First-principles data

Within r2SCAN, monoclinic ordered In₀.₆Ga₀.₄ (C2/c, no. 15) is found to have an energy above the convex hull of 58 meV/atom.

orthorhombic PtRh₃Ge₂ (Pmc2₁, no. 26) was studied in r2SCAN, where its zz component of the Pt electric-field-gradient tensor in its principal axis system equals -5.68 ×10²¹ V/m² and its (V_xx − V_yy)/V_zz at the Pt site equals 0.10.

Within r2SCAN with spin–orbit coupling, orthorhombic SnCo₂Ti₂ (Cmmm, no. 65) is found to have a magnetocrystalline anisotropy coefficient of 0.21 MJ/m³ and a magnetocrystalline anisotropy energy of 0.051 meV per magnetic atom.

Ga on Zr's site next to Ga on Zr's site in monoclinic ZrO2 (P21/c) was studied in HSE06 (remark: shallow levels aren't counted), where its highest stable charge state equals 0 e and its lowest stable net charge equals -2 e.

monoclinic AuSc₃Ge₃ (C2/m, no. 12) was studied in r2SCAN, where its zz component of the Au electric-field-gradient tensor in its principal axis system equals 12.5 ×10²¹ V/m², its (V_xx − V_yy)/V_zz at the Au site equals 0.25, its size of the Au NMR quadrupolar coupling C_Q equals 165 MHz and its highest-frequency Au NQR line equals 83.3 MHz.

Within r2SCAN, monoclinic Au₂Pd₈Cr (C2/m, no. 12) is found to have a zz component of the Au electric-field-gradient tensor in its principal axis system of -1.01 ×10²¹ V/m² and a (V_xx − V_yy)/V_zz at the Au site of 0.59.

a vertical BiTeCl/WSe₂ heterostructure of monolayers was studied in r2SCAN+rVV10 with HSE06 band edges (remark: unreliable, as it has next to no gap), where its conduction-band offset (top layer minus the bottom layer) equals -2.269 eV.

tetragonal hafnium silicon selenide (HfSiSe) (P4/nmm, no. 129) was studied in HSE06 with spin–orbit coupling, where its intrinsic Seebeck coefficient at room temperature with DOS scattering equals 4 μV K⁻¹.

Within r2SCAN, monoclinic SnSb₃P₄O₁₆ (Pm, no. 6) is found to have a calculated smallest direct band-gap energy E_g,dir of 1.23 eV and a calculated E_g (with SOC) of 1.20 eV.

Within r2SCAN, the neutral V_Si defect in dehydrated dioptase (copper metasilicate) (Si-rich) (remark: ends as another defect, in which one Cu atom has moved into the empty site) is found to have a defect formation enthalpy ΔH_f of 12.74 eV.

Within r2SCAN+rVV10, AuAsSe (P21/c) is found to have a zz component of the Au electric-field-gradient tensor in its principal axis system of 28.7 ×10²¹ V/m², a (V_xx − V_yy)/V_zz at the Au site of 0.20, a size of the Au NMR quadrupolar coupling C_Q of 380 MHz and a highest-frequency Au NQR line of 191 MHz.

Within HSE06, the Se_Mo defect in bulk Janus 3R-molybdenum sulfide selenide is found to have a (0/−1) thermodynamic transition level above the valence band edge of 0.52 eV, a (0/−1) thermodynamic transition level below the conduction band edge of 0.85 eV, a (−1/−2) thermodynamic transition level above the valence band edge of 1.19 eV and a (−1/−2) thermodynamic transition level below the conduction band edge of 0.19 eV.

Positive charge carriers (holes) in hexagonal ordered GaSe₀.₇₅S₀.₂₅ (P6₃mc, no. 186) was studied in r2SCAN with spin–orbit coupling, where its Seebeck coefficient at 600 K and a carrier concentration of 1e+21 cm⁻³ equals 33 μV K⁻¹.

Positive charge carriers (holes) in triclinic Bi₂CaF₁₂ (P1̄, no. 2) was studied in r2SCAN with spin–orbit coupling (remark: The holes are so heavy that they may hop rather than move in bands, which the calculation assumes), where its maximum power factor per unit relaxation time (PF/τ) at room temperature equals 5.5 ×10¹⁰ W/(m K² s), its maximum power factor per unit relaxation time (PF/τ) at 600 K equals 5.3 ×10¹⁰ W/(m K² s) and its maximum power factor per unit relaxation time (PF/τ) at 900 K equals 4.8 ×10¹⁰ W/(m K² s).

Within r2SCAN, the neutral V_Ca defect in tetragonal PtLaCa₂Sr (P4/mmm, no. 123) (Ca-rich) (remark: ends as Sr on Ca's site beside a vacancy of Sr) is found to have a defect formation enthalpy ΔH_f of 1.14 eV.

Within r2SCAN with spin–orbit coupling, orthorhombic MnCs₂Po₂ (Ibam, no. 72) is found to have a magnetocrystalline anisotropy coefficient of 0.28 MJ/m³ and a magnetocrystalline anisotropy energy of 0.39 meV per magnetic atom.

Within r2SCAN, the 193Ir nuclear gamma resonance (NGR) spectrum of monoclinic IrSr₃C₄ (C2/m, no. 12) is found to have a QS(Ir) of -10.91 mm/s, a zz component of the Ir electric-field-gradient tensor in its principal axis system of -70.3 ×10²¹ V/m² and a (V_xx − V_yy)/V_zz at the Ir site of 0.19.

MgMnTeO6 (P-31c) was studied in r2SCAN with spin–orbit coupling, where its m_orb(Mn) for M ∥ [−0.03 0 1] equals -0.014 μ_B and its m_orb(Mn) for M ∥ [1 0 0.01] equals -0.013 μ_B.

Within r2SCAN with spin–orbit coupling, monoclinic Ga₅Fe₂Ti₄ (P2/m, no. 10) is found to have a magnetocrystalline anisotropy coefficient of 0.0028 MJ/m³ and a magnetocrystalline anisotropy energy of 0.0015 meV per magnetic atom.

orthorhombic Sn₃PtTi₁₂ (Pmmm, no. 47) was studied in r2SCAN, where its zz component of the Pt electric-field-gradient tensor in its principal axis system equals -2.16 ×10²¹ V/m² and its (V_xx − V_yy)/V_zz at the Pt site equals 0.25.

Within r2SCAN, the neutral V_Si defect in orthorhombic HgCu₂SiSe₄ (Pmn2₁, no. 31) (Si-rich) (remark: ends as Cu on Si's site beside a vacancy of Cu) is found to have a ΔM_tot of 0.0 μ_B.

Within r2SCAN with HSE06 band edges, the Al_Hf defect in orthorhombic-I hafnia (in the growth limit that most favours this defect) is found to have a defect formation energy at the valence band maximum (q = +3) of 0.53 eV, a defect formation energy at the valence band maximum (q = +2) of 1.20 eV, a defect formation energy at the valence band maximum (q = +1) of 1.57 eV, a defect formation energy at the valence band maximum (q = 0) of 3.14 eV and a defect formation energy at the valence band maximum (q = -1) of 4.20 eV.

Te on Sn's site in SrSnTeO6 (P312) (in the growth that favours it most) was studied in r2SCAN with HSE06 band edges (remark: further charges may be stable), where its midgap formation energy equals 0.13 eV.

tetragonal FeWNb₆ (I4/mmm, no. 139) was studied in r2SCAN, where its mean spins by Hirshfeld partitioning (Fe) equals 2.14 μB.